crystal	system	functional	remark	result
aqueous [Fe(C3H3O4)(H2O)5]²⁺	octahedral, sextet, ligand bound by 1 carboxyl O, protonated at carboxyl O; ligand, in any protonation state: malonate	B3LYP-D4/C-PCM with 12 explicit outer waters	-	mean bond length from Fe to the ligand's carboxyl O 1.974 Å; mean bond length from Fe to water 2.048 Å; number of hydrogen bonds donated to the outer waters 9; number of hydrogen bonds accepted from the outer waters 2
[Fe(C$_4$H$_5$O$_6$)(H$_2$O)$_4$]2+ cation in aqueous media	octahedral, sextet, ligand bound by 1 alcohol OH and 1 carboxyl O, protonated at alcohol O, carboxyl O and coordinated alcohol O; ligand, in any protonation state: L-tartrate	B3LYP-D4/C-PCM with 12 explicit outer waters	-	mean bond length from Fe to the ligand's carboxyl O 1.996 Å; mean bond length from Fe to the ligand's alcohol OH 2.080 Å; mean bond length from Fe to water 2.034 Å; number of hydrogen bonds donated to the outer waters 8; number of hydrogen bonds accepted from the outer waters 3
Fe(C$_{10}$H$_{12}$N$_2$O$_8$)(H$_2$O)⁻ (aq)	pentagonal bipyramidal, sextet, ligand bound by 2 amine N and 4 carboxyl O; ligand, in any protonation state: ethylenediaminetetraacetate	B3LYP-D4/C-PCM with 12 explicit outer waters	a ligand is largely a radical, so the oxidation state is only formal	mean bond length from Fe to the ligand's carboxyl O 2.053 Å; mean bond length from Fe to the ligand's amine N 2.369 Å; mean bond length from Fe to water 2.097 Å; number of hydrogen bonds donated to the outer waters 2; number of hydrogen bonds accepted from the outer waters 7
[Fe(CHO$_2$)(H$_2$O)$_5$]2+ cation in aqueous media	octahedral, sextet, ligand bound by 1 carboxyl O; ligand, in any protonation state: formate	B3LYP-D4/C-PCM with 12 explicit outer waters	-	mean bond length from Fe to the ligand's carboxyl O 2.004 Å; mean bond length from Fe to water 2.040 Å; number of hydrogen bonds donated to the outer waters 9; number of hydrogen bonds accepted from the outer waters 1